Compound  Symmetry  Case  lab value  Method  Result
Pb2SrO2I2  C2/m  +3% biaxial strain parallel to (001), zero out-of-plane strain  -  r2SCAN+rVV10  energy relative to the unstrained cell 11.85 meV/atom; mean in-plane stress, positive in tension 2.086 GPa
fcc palladium  -  (111) plane strained biaxially by +0.75%  unstrained Pd (Fm-3m): band gap 0 eV (a metal, no gap)  DFT-HSE06  calculated band gap 0.00 eV